Computed values

5-atom Ru cluster on TiN(111), with a full layer of O in the places of the next N, and H on one O in three, most stable structure located, not reacted with the substrate / DFT-PBEsol (remark: the same calculation in r2SCAN+rVV10 missed its lab check; rests on an intact structure that is metastable against reacting with the surface; an idealized termination) / cluster binding energy per atom vs. separated adatoms on the surface (positive = bound): 1.80 eV / detachment energy of one atom to an isolated adatom: 3.22 eV / per-atom energy with the bulk metal as zero: 3.18 eV / cohesive energy per atom of the adsorbed cluster, including its bonding to the surface, vs. free atoms (positive = bound): 4.59 eV / energy cost of dividing into two surface-bound clusters with 3 and 2 atoms: 5.07 eV
a 2-atom Ag cluster on Si(111), with one H on each top Si atom, lowest form found, unreacted with the surface / r2SCAN+rVV10 (remark: this method missed its lab check) / cluster binding energy per atom vs. separated adatoms on the surface (positive = bound): 0.64 eV / detachment energy of one atom to an isolated adatom: 1.29 eV / per-atom energy with the bulk metal as zero: 1.90 eV / cohesive energy per atom of the adsorbed cluster, including its bonding to the surface, vs. free atoms (positive = bound): 1.27 eV
Rh 5-atom cluster on α-cristobalite SiO2(101) with 4.9 F per square nanometre, most stable structure located, not reacted with the substrate / r2SCAN+rVV10 (remark: this method missed its lab check; an atom lies within the surface; rests on an intact structure that is metastable against reacting with the surface) / cluster binding energy per atom vs. separated adatoms on the surface (positive = bound): 2.03 eV / detachment energy of one atom to an isolated adatom: 3.04 eV